r2SCAN meta-GGA run on Ag (space group Fm-3m), substitutional In-Zn pair (both on Ag sites), periodic simulation cell of 108 sites (remark: this method missed its lab check on indium's pairs in Cu and Ag) finished: binding energy Eb in the most energetically favorable arrangement identified (positive values indicate attraction) = 0.008 eV
PBEsol on rescaled r²SCAN geometries run on Cu (space group Fm-3m), O-P pair (interstitial O and P on Cu's site), 108-site supercell (remark: not checked against measurements) finished: binding energy Eb in the most energetically favorable arrangement identified (positive values indicate attraction) = 0.505 eV
HSE06+rVV10 on r²SCAN+rVV10 geometries run on one Rh atom on free-standing monolayer h-BN with a four-atom hole (one N and its three neighbours) whose 6 rim atoms are replaced by O (remark: the same calculation in r2SCAN+rVV10 missed its lab check) finished: E_ads at the most favorable site, referenced to the isolated atom, positive for binding = 0.68 eV, transition-state energy for penetration relative to the free atom = -0.30 eV, most favourable site energy, adatom on the perfect sheet taken as zero = 0.28 eV, energy of the penetration transition state referenced to the adatom on the pristine sheet = 0.66 eV
r2SCAN meta-GGA run on Al (space group Fm-3m), Si-F pair (Si on Al's site and F off-centre on a vacant Al site), 108-site supercell, 3.23 Å apart, on lattice sites 2.82 Å apart, sharing 1 host neighbour, F beside 3 Al (remark: this method missed its lab check on indium's pairs in Cu and Ag; may include binding to the vacancy beside F) finished: E_bind (> 0 attractive, < 0 repulsive) = 0.112 eV
r²SCAN+rVV10 run on one Se atom on free-standing graphene with a single C vacancy (remark: barely checked against measurements) finished: binding energy Eb at the lowest-energy site (with respect to the isolated atom, positive for binding) = 5.71 eV
RPBE on rescaled r²SCAN geometries run on Ir (space group Fm-3m), H_i-O_Ir defect pair (O off-center), 108-atom host supercell, solutes separated by 4.22 Å, no host atom adjacent to both, 6 iridium atoms around H and 3 around O (remark: not checked against measurements; may include binding to the vacancy beside O) finished: E_bind (> 0 attractive, < 0 repulsive) = 0.082 eV
rev-vdW-DF2 on r²SCAN+rVV10 geometries run on one Cr atom on free-standing pristine monolayer GaS (remark: the same calculation in r2SCAN+rVV10 missed its lab check) finished: E_ads at the most favorable site, referenced to the isolated atom, positive for binding = 1.29 eV, transition-state energy for penetration relative to the free atom = -0.16 eV
HSE06+rVV10 on r²SCAN+rVV10 geometries run on single titanium atom on free-standing graphene with a divacancy whose 4 rim atoms alternate N, O, N, ... (remark: the same calculation in r2SCAN+rVV10 missed its lab check) finished: E_ads at the most favorable site, referenced to the isolated atom, positive for binding = 5.11 eV, transition-state energy for penetration relative to the free atom = -4.70 eV, most favourable site energy, adatom on the perfect sheet taken as zero = -3.77 eV, energy of the penetration transition state referenced to the adatom on the pristine sheet = -3.36 eV
rev-vdW-DF2 on r²SCAN+rVV10 geometries run on one sulfur atom on defect-free free-standing single-layer hexagonal BN (remark: barely checked against measurements) finished: binding energy Eb at the lowest-energy site (with respect to the isolated atom, positive for binding) = 0.97 eV
PBEsol on rescaled r²SCAN geometries run on AlNi (space group Pm-3m), pair of off-center substitutional O atoms on Ni sites, CsCl-type, 108-site supercell, O–O separation 2.36 Å, lattice-site separation 2.86 Å, 2 common host neighbors, one O coordinated to 4 Al, the other to 4 Al and 1 Ni (remark: not checked against measurements; may include binding to the vacancy beside O; the interaction reaches far, so further shells and periodic images may matter) finished: E_bind (> 0 attractive, < 0 repulsive) = 0.700 eV
RPBE on r²SCAN+rVV10 geometries run on one Zn atom on free-standing graphene with a divacancy whose 4 rim atoms each carry one H (remark: the same calculation in r2SCAN+rVV10 missed its lab check) finished: E_ads at the most favorable site, referenced to the isolated atom, positive for binding = -0.11 eV, transition-state energy for penetration relative to the free atom = 3.14 eV, most favourable site energy, adatom on the perfect sheet taken as zero = 0.01 eV, energy of the penetration transition state referenced to the adatom on the pristine sheet = 3.04 eV
HSE06+rVV10 on r²SCAN+rVV10 geometries run on single Rh atom on free-standing monolayer 1H-MoTe2 with one Te of the top layer substituted by O (remark: the same calculation in r2SCAN+rVV10 missed its lab check) finished: E_ads at the most favorable site, referenced to the isolated atom, positive for binding = 3.80 eV, transition-state energy for penetration relative to the free atom = -2.13 eV, most favourable site energy, adatom on the perfect sheet taken as zero = -1.00 eV, energy of the penetration transition state referenced to the adatom on the pristine sheet = 0.67 eV
HSE06+rVV10 on r²SCAN+rVV10 geometries run on one Re atom on a suspended graphene membrane with a four-atom pore made by removing one C and the three atoms bonded to it (remark: the same calculation in r2SCAN+rVV10 missed its lab check; a second code binds it more weakly) finished: E_ads at the most favorable site, referenced to the isolated atom, positive for binding = 6.37 eV
RPBE on r²SCAN+rVV10 geometries run on one Nb atom on free-standing graphene with a single C vacancy (remark: the same calculation in r2SCAN+rVV10 missed its lab check) finished: E_ads at the most favorable site, referenced to the isolated atom, positive for binding = 7.54 eV, transition-state energy for penetration relative to the free atom = -3.48 eV, most favourable site energy, adatom on the perfect sheet taken as zero = -6.81 eV, energy of the penetration transition state referenced to the adatom on the pristine sheet = -2.75 eV
rev-vdW-DF2 on r²SCAN+rVV10 geometries run on one Li atom on free-standing monolayer 1H-MoS2 with Re in place of one Mo (remark: the same calculation in r2SCAN+rVV10 missed its lab check) finished: E_ads at the most favorable site, referenced to the isolated atom, positive for binding = 2.01 eV, transition-state energy for penetration relative to the free atom = 1.38 eV, most favourable site energy, adatom on the perfect sheet taken as zero = -0.28 eV, energy of the penetration transition state referenced to the adatom on the pristine sheet = 3.10 eV
HSE06+rVV10 on r²SCAN+rVV10 geometries run on Ga adatom on free-standing graphene with a divacancy (remark: the same calculation in r2SCAN+rVV10 missed its lab check) finished: E_ads at the most favorable site, referenced to the isolated atom, positive for binding = 4.60 eV, transition-state energy for penetration relative to the free atom = -1.61 eV, most favourable site energy, adatom on the perfect sheet taken as zero = -3.61 eV, energy of the penetration transition state referenced to the adatom on the pristine sheet = -0.61 eV
RPBE on r²SCAN+rVV10 geometries run on one Au atom on unsupported 1T-PtSe2 monolayer with one missing Pt atom (remark: the same calculation in r2SCAN+rVV10 missed its lab check; a much deeper state that heals the lattice may be missing; a lower state that displaces an atom of the sheet isn't counted) finished: E_ads at the most favorable site, referenced to the isolated atom, positive for binding = 1.85 eV, most favourable site energy, adatom on the perfect sheet taken as zero = -1.14 eV
rev-vdW-DF2 on r²SCAN+rVV10 geometries run on one Sb atom on free-standing graphene with a divacancy whose 4 rim atoms each carry one H (remark: the same calculation in r2SCAN+rVV10 missed its lab check) finished: E_ads at the most favorable site, referenced to the isolated atom, positive for binding = 0.37 eV, transition-state energy for penetration relative to the free atom = 2.34 eV, most favourable site energy, adatom on the perfect sheet taken as zero = -0.19 eV, energy of the penetration transition state referenced to the adatom on the pristine sheet = 2.52 eV
rev-vdW-DF2 on r²SCAN+rVV10 geometries run on single Cu atom on unsupported pristine trigonal-prismatic (1H) monolayer MoS2 at 6% equibiaxial tensile strain (remark: the same calculation in r2SCAN+rVV10 missed its lab check) finished: E_ads at the most favorable site, referenced to the isolated atom, positive for binding = 1.97 eV, transition-state energy for penetration relative to the free atom = 0.20 eV
rev-vdW-DF2 on r²SCAN+rVV10 geometries run on one Zr atom on a substrate-free 1T-SnS2 single layer with an isolated S vacancy in the upper atomic plane of S (remark: the same calculation in r2SCAN+rVV10 missed its lab check; a lower state that displaces an atom of the sheet isn't counted) finished: E_ads at the most favorable site, referenced to the isolated atom, positive for binding = 9.40 eV, most favourable site energy, adatom on the perfect sheet taken as zero = -2.46 eV
HSE06+rVV10 on r²SCAN+rVV10 geometries run on single Sb atom on free-standing monolayer 1H-WS2 with a single W vacancy (remark: the same calculation in r2SCAN+rVV10 missed its lab check) finished: E_ads at the most favorable site, referenced to the isolated atom, positive for binding = 4.58 eV, transition-state energy for penetration relative to the free atom = -1.76 eV, most favourable site energy, adatom on the perfect sheet taken as zero = -4.30 eV, energy of the penetration transition state referenced to the adatom on the pristine sheet = -1.48 eV
RPBE on r²SCAN+rVV10 geometries run on lone Pd atom on a substrate-free pristine 1T-ZrS2 single layer (remark: the same calculation in r2SCAN+rVV10 missed its lab check) finished: E_ads at the most favorable site, referenced to the isolated atom, positive for binding = 2.80 eV
RPBE on r²SCAN+rVV10 geometries run on Na (single atom) / free-standing pristine 1L 1H-MoSe2 (remark: the same calculation in r2SCAN+rVV10 missed its lab check) finished: E_ads at the most favorable site, referenced to the isolated atom, positive for binding = 0.55 eV, transition-state energy for penetration relative to the free atom = 5.20 eV
HSE06+rVV10 on r²SCAN+rVV10 geometries run on one Ta atom on free-standing monolayer 1H-WS2 with two S vacancies, one in each face and as close as they can be (remark: the same calculation in r2SCAN+rVV10 missed its lab check) finished: E_ads at the most favorable site, referenced to the isolated atom, positive for binding = 6.03 eV, transition-state energy for penetration relative to the free atom = -2.01 eV, most favourable site energy, adatom on the perfect sheet taken as zero = -3.87 eV, energy of the penetration transition state referenced to the adatom on the pristine sheet = 0.16 eV
r²SCAN+rVV10 run on one Zr atom on a free-standing 1H-WS2 monolayer with a top-bottom S vacancy pair at the closest possible separation (remark: this method missed its lab check) finished: E_ads at the most favorable site, referenced to the isolated atom, positive for binding = 5.76 eV, transition-state energy for penetration relative to the free atom = -0.81 eV, ΔE at the most stable site vs. bulk Zr = 0.20 eV, formation energy of the pass-through transition state, referenced to bulk Zr = 5.15 eV, most favourable site energy, adatom on the perfect sheet taken as zero = -3.54 eV, energy of the penetration transition state referenced to the adatom on the pristine sheet = 1.42 eV
r²SCAN+rVV10 run on one Rh atom on free-standing monolayer 1H-MoSe2 with O in place of one Se of the upper face (remark: this method missed its lab check) finished: E_ads at the most favorable site, referenced to the isolated atom, positive for binding = 2.73 eV, transition-state energy for penetration relative to the free atom = -0.86 eV, ΔE at the most stable site vs. bulk Rh = 3.05 eV, formation energy of the pass-through transition state, referenced to bulk Rh = 4.93 eV, most favourable site energy, adatom on the perfect sheet taken as zero = -0.04 eV, energy of the penetration transition state referenced to the adatom on the pristine sheet = 1.84 eV
r²SCAN+rVV10 run on single Ti atom on unsupported monolayer hexagonal BN with a one-ring, six-atom pore (remark: this method missed its lab check) finished: E_ads at the most favorable site, referenced to the isolated atom, positive for binding = 6.62 eV, ΔE at the most stable site vs. bulk Ti = -1.75 eV, most favourable site energy, adatom on the perfect sheet taken as zero = -5.79 eV
HSE06+rVV10 on r²SCAN+rVV10 geometries run on isolated Bi atom on unsupported graphene with a divacancy whose rim has 4 C sites occupied by N (remark: the same calculation in r2SCAN+rVV10 missed its lab check) finished: E_ads at the most favorable site, referenced to the isolated atom, positive for binding = 2.90 eV, transition-state energy for penetration relative to the free atom = 0.98 eV, most favourable site energy, adatom on the perfect sheet taken as zero = -2.70 eV, energy of the penetration transition state referenced to the adatom on the pristine sheet = 1.17 eV
PBEsol on rescaled r²SCAN geometries run on Al2Cu (space group I4/mcm), interstitial O paired with Ti substituting for Al, θ phase structure, 96-site supercell, 3.96 Å apart, sharing no host neighbours, O beside 4 Al (remark: not checked against measurements; the interaction reaches far, so further shells and periodic images may matter) finished: E_bind (> 0 attractive, < 0 repulsive) = -0.153 eV
rev-vdW-DF2 on r²SCAN+rVV10 geometries run on single Pd atom on suspended monolayer h-BN with a B monovacancy, 2% biaxial tension applied (remark: the same calculation in r2SCAN+rVV10 missed its lab check) finished: E_ads at the most favorable site, referenced to the isolated atom, positive for binding = 5.87 eV, transition-state energy for penetration relative to the free atom = -4.54 eV, most favourable site energy, adatom on the perfect sheet taken as zero = -4.67 eV, energy of the penetration transition state referenced to the adatom on the pristine sheet = -3.34 eV
HSE06+rVV10 on r²SCAN+rVV10 geometries run on Y adatom on free-standing single-layer 1H-MoS2 with a 21.8° tilt boundary of 5- and 7-fold rings containing Mo-Mo bonds (remark: the same calculation in r2SCAN+rVV10 missed its lab check) finished: E_ads at the most favorable site, referenced to the isolated atom, positive for binding = 7.09 eV, transition-state energy for penetration relative to the free atom = -3.12 eV, most favourable site energy, adatom on the perfect sheet taken as zero = -4.50 eV, energy of the penetration transition state referenced to the adatom on the pristine sheet = -0.53 eV
rev-vdW-DF2 on r²SCAN+rVV10 geometries run on one Au atom on free-standing monolayer 1T-SnS2 with one S vacancy in the upper face (remark: the same calculation in r2SCAN+rVV10 missed its lab check) finished: E_ads at the most favorable site, referenced to the isolated atom, positive for binding = 2.92 eV, transition-state energy for penetration relative to the free atom = -1.32 eV, most favourable site energy, adatom on the perfect sheet taken as zero = -1.12 eV, energy of the penetration transition state referenced to the adatom on the pristine sheet = 0.48 eV